| crystal | symmetry | theory | G_VRH [GPa] | VRH-averaged elastic modulus E [GPa] | polycrystalline Poisson's ratio ν (Hill average) |
|---|---|---|---|---|---|
| triclinic MgBi2F12 | P-1 | HSE06+D3(BJ) | 15.58 | 36.81 | 0.181 |